{"compound": "C2(ads) on NiAl(100) with Al termination", "method": "rev-vdW-DF2", "shortest bond from adsorbate C to surface Al [Å]": 1.98, "shortest bond from adsorbate C to surface Ni [Å]": 2.29, "C-C bond length within the adsorbate [Å]": 1.38}